- O(2×2)/Ru(0001) surface with hcp-site O at 1/4 ML coverage, surface Ru atom (bonded to 9 Ru, and to 2 C of the adsorbate; 1.0 Å below the adsorbate-free surface's top heavy atom) beside intact adsorbed 1,3-dimethylimidazol-2-ylidene, coverage = 0.99/nm2: r2SCAN ΔSCF on r2SCAN+rVV10 geometries (remark: its lab check passed, but had no case like this; a bond of the surface opens) E_B(Ru 3d5/2) (E_F = 0, calibrated to one experimental line) 279.91 eV, Ru 3d5/2 BE shift from the substrate signal -0.09 eV, Ru 3d5/2 BE shift from the substrate line (initial-state part only) -0.16 eV, final-state component of the Ru 3d5/2 CLS (referenced to the substrate line) 0.07 eV
- bare RuAl (110) substrate, surface Ru atom (bonded to 6 Al and 4 Ru, and to Cl and Mo of the adsorbate; 0.1 Å above the adsorbate-free surface's top heavy atom) beside reacted MoCl5 (split into Cl4Mo (on Al and Ru) and Cl (on Al and Ru)), coverage = 1.00/nm2: RPBE ΔSCF on r2SCAN+rVV10 geometries (remark: its lab check passed, but had no case like this; its calibration, in a metal, may not carry over; other products may be lower) E_B(Ru 3d5/2) (E_F = 0, calibrated to one experimental line) 278.80 eV